DFT results

[r²SCAN+rVV10] clean Si(001)-2×1, with one P atom just under the site, reaction BH3(g) → BH2* + H* (dissociative adsorption) at the two atoms of one dimer (bare Si and bare Si), 2.36 nm² cell (remark: not checked against measurements): reaction energy relative to the separated reactants = -2.19 eV
[RPBE//rev-vdW-DF2] dissociation of adsorbed cyclo[CH2CH2CH2CH2CH] into cyclo[CH2CH2CH2CHCH]* and H* on Al/Co-terminated CoAl(110) (remark: not checked against measurements): reaction energy with each species adsorbed separately = -0.79 eV
[RPBE//r²SCAN+rVV10] dimer-reconstructed Si(100)-(2×1) surface with each dimer atom capped by one H, etch step F2(g) → F (on a further Si) + F (on the site's own Si and its neighbour Si), with the surface's Si-Si parted (the first reaction of F2 near the Si-H end group's bond of (*Si)2(*SiH)SiH), 1.18 nm² supercell (remark: not checked against measurements): reaction energy from the separated reactants to the product = -5.02 eV
[r²SCAN+rVV10//rev-vdW-DF2] loss of one H atom from adsorbed CH3CHC to the Ir(111) surface, leaving CH2CHC* and H* (remark: not checked against measurements): reaction energy with each species adsorbed separately = -0.01 eV
[r²SCAN+rVV10//rev-vdW-DF2] the reaction CH2CH2OH* → CH2CHOH* + H* on Ni(111) (remark: not checked against measurements): reaction energy with each species adsorbed separately = -0.27 eV
[rev-vdW-DF2//r²SCAN+rVV10] Ru(0001) with 1.0 F/nm² on the terrace, etch step *Ru + *F → RuF(g) (the Ru is an adatom, and takes F from the terrace), 1.01 nm² supercell (remark: not checked against measurements; its electronic state is in doubt; the open-shell product is less sure): ΔE_rxn including desorption of the products = 5.33 eV, product desorption energy = 5.18 eV, desorption energy of the gaseous product relative to its most stable adsorbed state found = 6.10 eV
[r²SCAN+rVV10] amorphous Al2O3 with 7.2 OH per nm², reaction O-H* + Hf(NMe2)4 → O-Hf(NMe2)3* + HNMe2 (Hf(NMe2)4 = tetrakis(dimethylamido)hafnium) at a full inhibitor layer of ethanol (bound by EtOH + OH* → C2H5O* + H2O; 5.4 per nm²), 1.11 nm² cell (remark: not checked against measurements; a surface atom is drawn up, over an unknown barrier; one patch of a glass that a learned potential made; the slab has a lower form): ΔE, separated reactants → adsorbed products = -0.32 eV, reaction energy including product desorption, relative to the separated reactants = 0.08 eV
[rev-vdW-DF2] reaction Mo((CH3)3CN)2(N(CH3)2)2* → Mo((CH3)3CN)2(CH3NCH2)(N(CH3)2)* + H* on Mo(321) (remark: this method puts whole depositions too far uphill): reaction energy with each species adsorbed separately = -1.52 eV